{"compound": "(11-20)-oriented YAlCO surface", "space_group": "P63mc", "system": "5.1 Å film", "method": "BEEF-vdW", "remark": "doubtful: it includes the strain energy of another functional's geometry", "surface formation energy [J m-2]": 1.83}
{"compound": "ScMoO4F", "space_group": "C2/m", "system": "(001) surface, 14.8 Å film", "method": "HSE06", "surface formation energy [J m-2]": 0.37}